1. α-cristobalite SiO2(101) with 4.9 single silanols per nm², C atom (in C12H29HfN3; bonded to H, N and C) of the adsorbed product of the step O-Hf(NEt2)3* + H → O-Hf(NEt2)2(NEtCHMe)* + H2 (earlier: Hf(NEt2)4 binds at O-H and loses NEt2 as HNEt2), coverage 0.61 per nm²: r2SCAN ΔSCF on r2SCAN+rVV10 geometries (remark: its lab check passed, but had no case like this; the product may have lower forms; about the mean of a spin-split line) BE(C 1s) relative to E_vac of the surface prior to adsorption (single-line experimental calibration) 289.91 eV
2. clean RuAl(110), C atom (bonded to 2 H, C and S) of intact adsorbed EtSH, adsorbate coverage of 1.00 per nm²: RPBE ΔSCF on r2SCAN+rVV10 geometries (remark: its lab check passed, but had no case like this; at best metastable, as a reacted form is lower) binding energy of the C 1s photoemission line (zero at the Fermi level, calibrated using one measured line) 285.06 eV